crystal & symmetry & case & method & remark & substitution energy E$_{sub}$ [eV] \\
\hline
Ba$_{2}$Rh$_{3}$PdSb$_{4}$ & C222 & Cd-on-Sb substitution (site 2 of 3), 1 in 12 & AM05 & doubtful: it includes the strain energy of another functional's geometry & 1.14 \\
TiMo$_{5}$IrAg & Pmm2 & Mg-on-Ag substitution, 1 in 4 & LDA & doubtful: it includes the strain energy of another functional's geometry & -0.33 \\